Crystal  System  Theory  Remark  Result
M-phase (P21/c) ZrO2 (-111) film with 5 layers of metal ions and vacuum on both sides  each surface carrying 3 added H2O per 44 Å²  PBEsol on r2SCAN+rVV10 geometries  not checked against measurements  ΔE vs. bulk m-phase (P21/c) and free H2O at 0 K -52.7 meV per cation
vacuum-separated HfO2 (001) slab containing 8 cation planes and constructed from the tetragonal structure (space group P42/nmc)  indexed with a = 3.6 Å, b = 3.6 Å, c = 5.2 Å, coverage of 2 H2O per 25 Å² on each surface  HSE06 on r2SCAN+rVV10 geometries  not checked against measurements; it may have no barrier to the lower form; only metastable  ΔE vs. bulk m-phase (P21/c) and free H2O at 0 K 210.7 meV per cation
slab model of the orthorhombic Pbcn Hf0.5Zr0.5O2 (100) surface (free-standing, 6 cation layers)  Miller indices referred to a 4.9 × 5.7 × 5.2 Å cell, alternating Hf and Zr planes, 1 H2O adsorbed per 30 Å² cell on each surface  r2SCAN+rVV10  not checked against measurements  ΔE vs. bulk m-phase (P21/c) and free H2O at 0 K 458.2 meV per cation; total energy of the corresponding bulk phase relative to the bulk m-phase (P21/c) 131.9 meV per cation